Simulation summary

Y₃Pd₁₂Ag in #123 by r2SCAN → interband ε2 at 0.5 eV 42, interband ε2 at 0.75 eV 27, interband ε2 at 1 eV 22, interband ε2 at 1.25 eV 16, interband ε2 at 1.5 eV 17, interband ε2 at 2 eV 15
HfRh₆Sb in #123 by r2SCAN → interband ε2 at 3 eV 19, interband ε2 at 5 eV 8.6
PdAu₂Sb₆ in #162 by r2SCAN+rVV10 → interband ε2 at 3 eV 11, interband ε2 at 5 eV 5.2
rutile tantalum dioxide in #136 by r2SCAN → interband ε2 at 0.5 eV 2.3, interband ε2 at 0.75 eV 0.64, interband ε2 at 1 eV 0.68, interband ε2 at 1.25 eV 0.77, interband ε2 at 1.5 eV 1.1, interband ε2 at 2 eV 1.1
Sr₂NiSi₃ in #25 by r2SCAN → interband ε2 at 3 eV 11, interband ε2 at 5 eV 7.0
Ni₂Zn₃Sn₂ in #194 by r2SCAN → interband ε2 at 0.5 eV 60, interband ε2 at 0.75 eV 21, interband ε2 at 1 eV 14, interband ε2 at 1.25 eV 21, interband ε2 at 1.5 eV 29, interband ε2 at 2 eV 20
Ca2MgNi3As4 in P-4m2 by r2SCAN → interband ε2 at 3 eV 9.9, interband ε2 at 5 eV 7.8
HfGe in #194 by r2SCAN → interband ε2 at 0.5 eV 44, interband ε2 at 0.75 eV 41, interband ε2 at 1 eV 33, interband ε2 at 1.25 eV 27, interband ε2 at 1.5 eV 22, interband ε2 at 2 eV 17
PrAg2Si2 in I4/mmm by r2SCAN → interband ε2 at 3 eV 14, interband ε2 at 5 eV 9.6
SrNi₂P in #166 by r2SCAN → interband ε2 at 0.5 eV 13, interband ε2 at 0.75 eV 9.1, interband ε2 at 1 eV 8.4, interband ε2 at 1.25 eV 8.1, interband ε2 at 1.5 eV 10, interband ε2 at 2 eV 9.8
Ca₃MgIn₁₂ in #123 by r2SCAN → interband ε2 at 3 eV 5.3, interband ε2 at 5 eV 3.4
Sc₃MgNi₄ in #166 by r2SCAN → interband ε2 at 3 eV 12, interband ε2 at 5 eV 10
Hg₂PaCl₅ in #139 by r2SCAN+rVV10 → interband ε2 at 3 eV 0.10, interband ε2 at 5 eV 0.97
Zr3Au2Al in P4/mmm by r2SCAN → interband ε2 at 3 eV 12, interband ε2 at 5 eV 8.5
MgCu4Si2 in R-3m by r2SCAN → interband ε2 at 3 eV 15, interband ε2 at 5 eV 5.9
BaRhGa in P4/nmm by r2SCAN+rVV10 → interband ε2 at 3 eV 8.0, interband ε2 at 5 eV 3.7
Sc2RuRh in Fm-3m by r2SCAN → interband ε2 at 0.5 eV 22, interband ε2 at 0.75 eV 36, interband ε2 at 1 eV 15, interband ε2 at 1.25 eV 12, interband ε2 at 1.5 eV 16, interband ε2 at 2 eV 9.7
LaMg3Cu8 in R3m by r2SCAN → interband ε2 at 3 eV 11, interband ε2 at 5 eV 5.4
CaNi₄In₂ in #140 by r2SCAN → interband ε2 at 3 eV 10, interband ε2 at 5 eV 5.7
Fe₂RuGa in #123 by r2SCAN → interband ε2 at 0.5 eV 57, interband ε2 at 0.75 eV 43, interband ε2 at 1 eV 37, interband ε2 at 1.25 eV 34, interband ε2 at 1.5 eV 32, interband ε2 at 2 eV 26
Mg2SnBi in P4/mmm by r2SCAN+rVV10 → interband ε2 at 3 eV 10, interband ε2 at 5 eV 3.5
CrMnAs₂ in #164 by r2SCAN → interband ε2 at 0.5 eV 33, interband ε2 at 0.75 eV 27, interband ε2 at 1 eV 22, interband ε2 at 1.25 eV 19, interband ε2 at 1.5 eV 16, interband ε2 at 2 eV 15
YbNiSi₂ in #63 by r2SCAN → interband ε2 at 0.5 eV 64, interband ε2 at 0.75 eV 62, interband ε2 at 1 eV 27, interband ε2 at 1.25 eV 17, interband ε2 at 1.5 eV 13, interband ε2 at 2 eV 10
LaRhAgGa2 in P4/nmm by r2SCAN → interband ε2 at 3 eV 9.6, interband ε2 at 5 eV 6.3